Computed values

compound; symmetry; case; theory; remark; calculated band gap [eV]
HfTiGe(001) surface; I4/mmm; 14.7 Å slab; r²SCAN; -; 0.00
MgPbSSe; P-6m2; (11-20) surface, 10.0 Å film; HISS; -; 1.90
Hf2Pt3; Fmmm; -; SCAN; -; 0.00
Cu2Al; -; (10-10)-cut slab, thickness ≈ 11 Å, indexed as {211} in the underlying cubic cell; r²SCAN; -; 0.00
TiPtSi2(010) surface; Pmn2_1; 5.6 Å slab; GGA-PBEsol; -; 0.00
Ca3Ga2Ge2; Immm; -; r²SCAN+SOC; -; 0.00
Sc2O; -; (101)-cut slab, approximately 12 Å thick, with La on the outermost Sc sites; HSE; -; 0.00
NiFe; P2/m; -; HSE; -; 0.00
Mg4PtCu; I422; -; optB88-vdW; -; 0.00
ZrTaRu; -; (110)-cut slab, approximately 11 Å thick, with Fe on the outermost Ru sites; HSE12s; -; 0.00
MgYPt2; -; (110)-cut slab, approximately 7 Å thick, with Al on the outermost Mg sites; HSE03+SOC; -; 0.00
Ca3Au9Sn2(001) surface; C2/m; 13.4 Å slab; HSE; -; 0.00
ordered MgSe0.5S0.5; P4/mmm; -; GW (G0W0 from PBE); -; 3.35
Sc2AgCd; Pmma; -; r²SCAN; -; 0.00
Y6Al2N; Fm-3m; (111) surface, 21.9 Å film; r²SCAN; -; 0.00
MgOsO4(010) surface; Cmmm; 16.2 Å slab; GGA-PBEsol; -; 0.00
NiO2; R-3m; 2D sheet, thickness of 2 layers; HSE06+D3; -; 2.92
SrAg2SbAs(100) surface; P4/nmm; 9.2 Å slab; HISS; -; 0.00
Sc4TaP4N; Immm; -; r²SCAN; -; 0.00
La2NiS(001) surface; Cmcm; 4.1 Å slab; HISS; -; 0.00
Ba2SrAg3O6; C2/m; -; r²SCAN; -; 0.00
Ti8In; I4/mmm; (100) surface, 4.4 Å film; r²SCAN+D3(BJ)-ATM; -; 0.00
Cs3IrF6; C2/m; -; HSEsol+SOC; -; 3.92
CN(010) surface; Pnnm; 15.8 Å slab; r²SCAN; -; 0.00
ordered In0.5Ga0.25Al0.25P0.5As0.5; C2; -; GLLB-SC; -; 1.75
In4SnTe5; I4/mmm; (110) surface, 12.4 Å film; HSE12s; -; 0.00
MgScCu2; -; (10-10)-cut slab, thickness: approx. 11 Å, indexing: ordered cell, substitution: Ag for outermost Cu; GGA-PBEsol; -; 0.00
NbMo(110) surface; Pm-3m; 13.6 Å slab; DFT-LDA; -; 0.00
K2MnHgCl6(110) surface; P-1; 3.6 Å slab; HSE; "not the ground state; doubtful: the cells may differ in a second way, such as a distortion that only some of them made, so their differences needn't come from the stated change"; 3.09
PdN2O6; P2_1/c; 2D sheet, 1-layer slab; HISS; -; 4.83
ordered In0.8Al0.2P0.4Sb0.6(010) surface; Cm; 8.7 Å slab; HISS; -; 1.75
Ta2Ru; I4/mmm; -; HISS+SOC; -; 0.00